Simulation summary

the gas-phase dissociation TeH(OSiMe3) → TeH + OSiMe3 was studied in ωB97M-V//ωB97X-D3(BJ) (remark: not checked against measurements), where its bond dissociation energy at 0 K equals 2.58 eV.
Within transition-state theory on r2SCAN+rVV10 (no better than guessing on published processes), the initial uptake of HfCl4 after the inhibitor diethyl sulfide (100 Pa; a full layer wherever it stays) on pair of bare Ru(0001) and, as its reference, amorphous HfO2 with 6.7 OH/nm² (precursor partial pressure 10 Pa) (remark: this method missed its lab check on sticking probabilities; first steps on ideal surfaces, not a film's selectivity; one patch of a glass that a learned potential made; the limits are for a further step that takes 1 s or no time; this approach missed its lab check on selectivity; uptake on HfO2 may be too high; uptake on Ru(0001) is rough) is found to have a lower limit of log10 of the uptake rate on Ru(0001) over that on HfO2 (250 °C) of -9.4, a lower limit of log10 of the uptake rate on Ru(0001) over that on HfO2 (350 °C) of -10.6, a upper limit of log10 of the uptake rate on Ru(0001) over that on HfO2 (250 °C) of 0.0 and a upper limit of log10 of the uptake rate on Ru(0001) over that on HfO2 (350 °C) of 0.0.
Within r2SCAN+rVV10, polar orthorhombic HfO2 (space group 29) with cation-site Al at 18.8% and compensating O vacancies on 4.69% of the O sublattice (0 GPa, Hf26Al6O61 quasirandom supercell, single configuration) (remark: the polar phase is strongly distorted) is found to have a mean Born effective charge of Al of 3.22 e, a mean Born effective charge of Hf of 5.07 e and a mean Born effective charge of O of -2.48 e.
Within transition-state theory on optB88-vdW//r2SCAN+rVV10, the reaction Hf(NMe2)4 → C8H23HfN4* + H* (by C-H scission; Hf(NMe2)4 = tetrakis(dimethylamido)hafnium) at a full inhibitor layer of iodoethane (bound by EtI → C2H4* + I* + ½ H2; 2.5 per nm²), less one molecule per cell, on clean Ru(0001) surface (A = 1.57 nm², P = 10 Pa) (remark: not checked against measurements; assumes that the H is carried off; no path to this product was searched; the inhibitors move aside, over an unknown barrier; with estimated vibrations) is found to have a log10 of the net rate per site in s⁻¹, ignoring competing reactions (150 °C) of 1.6, a log10 of the net rate per site in s⁻¹, ignoring competing reactions (250 °C) of 0.0 and a log10 of the net rate per site in s⁻¹, ignoring competing reactions (350 °C) of -1.0.
Within DFT-HSE06, an H at an O vacancy site in amorphous In Zn oxide with In and Zn in the atomic ratio 1:2 (site neighbors: 1 × In and 3 × Zn, 5-site mean, Fermi level: CBM, references: ½O2, ½H2) (remark: a learned potential made the glass; not checked against measurements) is found to have a formation energy (charge +1) of 2.36 eV.
Within RPBE + harmonic transition-state theory on rescaled r2SCAN geometries and vibrations, diffusion of interstitial N in Zr (P63/mmc) (fast-diffusion direction, little anisotropy, 1 bar N2 atmosphere, dilute-limit model excluding compound formation) (remark: the same calculation in r2SCAN missed its lab check on diffusivities; beyond the dilute limit, so only a formal value) is found to have a log10 of the permeability in atoms/(m s) (100 °C) of 33.3, a log10 of the permeability in atoms/(m s) (400 °C) of 26.6 and a log10 of the permeability in atoms/(m s) (800 °C) of 23.6.
Within HSE06-D3(BJ)//r2SCAN+rVV10, the etch step (*Si)SiHCl2 + HF(g) + H2O(g) → *SiH + H2O(g) + SiHCl2F(g) (HF breaking the last Si-Si back bond, with H2O as the proton's relay) on Si(111), with one H on each top Si atom (1.15 nm² cell) (remark: not checked against measurements) is found to have a co-adsorption energy of both molecules before reaction (negative if bound) of -0.76 eV, a reaction energy (from the separated reactants to the separated products) of -0.75 eV, a reaction energy (from the separated reactants to the adsorbed products, before desorption) of -1.29 eV and a desorption energy of both gaseous products of 0.53 eV.
Within rev-vdW-DF2//r2SCAN+rVV10, the reaction SiH2* → SiH* + H* (decomposition of an adsorbed fragment; the group's H moves to a surface Si atom that is bonded to its site) bridging neighbouring atoms of two dimers in one row (Ge and Ge) on otherwise clean Si(001)-2×1 (2.36 nm² cell) (remark: not checked against measurements) is found to have a reaction energy (to the product, at the best site found) of -0.65 eV.
the reaction SiCl2N(CH3)2* → SiClN(CH3)2* + Cl* on Ni/Si-terminated NiSi(111) was studied in optB88-vdW//rev-vdW-DF2 (remark: not checked against measurements; the surface itself rearranges), where its reaction energy (each species adsorbed separately) equals -0.40 eV.
CH3CO(ads) → CH3C(ads) + O(ads) on the Mo(111) surface was studied in harmonic transition-state theory on optB88-vdW//rev-vdW-DF2 (remark: the same calculation in rev-vdW-DF2 missed its lab check on barriers), where its log10 of the forward rate constant in s⁻¹ (200 °C) equals 9.1, its log10 of the forward rate constant in s⁻¹ (300 °C) equals 9.8, its log10 of the forward rate constant in s⁻¹ (400 °C) equals 10.3 and its log10 of the backward rate constant in s⁻¹ (300 °C, per site at unit coverages) equals -1.2.
Within r2SCAN+rVV10//rev-vdW-DF2, the elementary step Al(CH3CH(CH2)CH3)(ads) → Al(ads) + CH3CH(CH2)CH3(ads) on the mixed Al/Sc-terminated Al3Sc(111) surface (remark: the same calculation in rev-vdW-DF2 missed its lab check) is found to have an activation barrier from the adsorbed reactant of 1.37 eV.
Within r2SCAN on r2SCAN+rVV10 geometries, a C atom (in C5H13O2Si; bonded to 2 H, C and Si) of the adsorbed product of the step O-H* + Si(nPr)(OMe)3 → O-Si(nPr)(OMe)2* + MeOH on amorphous SiO2 with 4.1 OH groups/nm² (coverage 0.69 × 10¹⁴ cm⁻²) (remark: one small patch, and a learned potential made the glass; the surface is metastable, as it has a lower form; the product may have lower forms) is found to have a Bader charge of C (ground state) of -0.75 e, a Bader charge of C (with the core hole, counting its charge) of -1.40 e and an adsorbate's gain of Bader electrons with the core hole (which overstates the charge transfer) of 0.08.
gaseous CuCp(thf) (name: (cyclopentadienyl)(tetrahydrofuran)copper) was studied in ωB97M-V//ωB97X-D3(BJ) (remark: not checked against measurements; the ion is at best metastable), where its anion vertical detachment energy (the anion is in loosely held pieces) equals 1.30 eV.
Within ωB97M-V//ωB97X-D3(BJ), the gas-phase dissociation Mo(NtBu)2(OH)⁻ → Mo(NtBu)2⁻ + OH (remark: not checked against measurements) is found to have a dissociation energy at 0 K of 4.86 eV.
A Zn atom (bonded to 4 O; to 5 O without the defect; 1.99 Å from the defect) at an O vacancy holding two H (charge +2; as one H on metal and a hydroxyl; the missing O was bonded to 2 In, 1 Ga and 1 Zn; nearest metals Zn at 2.0 Å, Ga at 2.1 Å, In at 2.5 Å, In at 2.9 Å and Ga at 3.2 Å) in amorphous oxide with a metal composition of In:Ga:Zn = 1:2:1 was studied in LAK on r2SCAN geometries (remark: such values missed their lab check; a learned potential made the glass), where its quadrupole coupling C_Q of ⁶⁷Zn equals -14.6 MHz.
LuSi (Cmcm) (0.2 atomic percent excess lutetium) was studied in PBEsol + dilute-defect thermodynamics (remark: the same calculation in r2SCAN missed its lab check on diffusion in compounds; a lower path may exist), where its effective activation energy at 300 °C of diffusion by the Si antisite-vacancy pair, formation plus migration (along c) equals 11.59 eV.
the gas-phase reaction SnMe3(NEt2) → SnMe2(NEt2) + Me was studied in ωB97M(2)//PBE0-D3(BJ), where its bond dissociation enthalpy at 298 K equals 285.3 kJ/mol.
Within DFT-r2SCAN, interstitial Ar in monoclinic HfO2 (P21/c) (in the lowest form on its migration path) (remark: not checked against measurements) is found to have a lowest principal value of the elastic dipole (positive if it expands the crystal) (charge 0) of 12.3 eV, a middle principal value of the elastic dipole (positive if it expands the crystal) (charge 0) of 16.5 eV and a highest principal value of the elastic dipole (positive if it expands the crystal) (charge 0) of 18.2 eV.
Within optB88-vdW//r2SCAN+rVV10, the reaction Ru(EtCp)* + H2 → RuH(EtCp)* + H* (with that H on an atom that held the fragment) on amorphous Si3N4 with 4.3 NH2 and 4.3 NH per nm², carrying the product of N-H* + Ru(EtCp)(dmpd) → N-Ru(EtCp)* + Hdmpd (surface cell area 1.16 nm²) (remark: not checked against measurements; its edge-sharing tetrahedra may be unusually reactive; one patch of a glass that a learned potential made; the precursor's own reaction is doubtful; the reference surface relaxed to a lower form; the slab has a lower form) is found to have a reaction energy (from the separated reactants to the adsorbed products) of -0.18 eV.
the first transition state in the aqueous cleavage of the Si-B bond of SiH2(OH)-BH3⁻ (a cluster model of boron-doped silicon) by F⁻ (3 further explicit waters, etchant at 1 mol/L, direct path with no adduct; at this point: H transfer) was studied in ωB97M-V/SMD//B3LYP-D4 (remark: continuum solvation is poor at so high a charge), where its Si-B Wiberg bond order (bond to the leaving group) equals 0.91, its intrinsic atomic orbital charge on the central Si equals 1.00 e and its intrinsic atomic orbital charge on the leaving B equals -0.63 e.
Within optB88-vdW//rev-vdW-DF2, atomic Cl adsorbed on Si-terminated PtSi(011) (axes b < a < c) (supercell area of 1.58 nm²) (remark: not checked against measurements) is found to have a mean formation energy per adsorbate (0.6 per nm², against Cl2(g)) of -2.42 eV, a mean formation energy per adsorbate (2.5 per nm², against Cl2(g)) of -2.45 eV, a mean formation energy per adsorbate (3.8 per nm², against Cl2(g)) of -2.45 eV, a mean formation energy per adsorbate (5.1 per nm², against Cl2(g)) of -2.45 eV, a mean formation energy per adsorbate (5.7 per nm², against Cl2(g)) of -2.30 eV and a mean formation energy per adsorbate (6.3 per nm², against Cl2(g)) of -2.19 eV.
Cl substituting for one Al atom at a depth of 2.2 Å in Al/Rh-terminated RhAl(110) was studied in rev-vdW-DF2 (remark: this method missed its lab check on pure metals), where its substitution energy (Cl taken from gaseous HCl minus ½ H2, Al returned to solid Al) equals 5.32 eV and its segregation energy (from the like site 4.3 Å deep, negative if this site is favored) equals -0.53 eV.
Mg_Sn point defect in suspended monolayer 1T-SnSe2 was studied in DFT-HSE06 (remark: a lower bound, as the guest's own compounds aren't counted; not checked against measurements), where its formation energy when neutral (Sn-rich, with Mg from hcp Mg) equals -0.45 eV and its formation energy when neutral (Se-rich, with Mg from hcp Mg) equals -1.67 eV.
Within ωB97M-V//ωB97X-D3(BJ), the Bi + I⁻ dissociation channel of gas-phase BiI⁻ (remark: not checked against measurements; a ground state's spin is unsure) is found to have a dissociation energy at 0 K of 0.98 eV.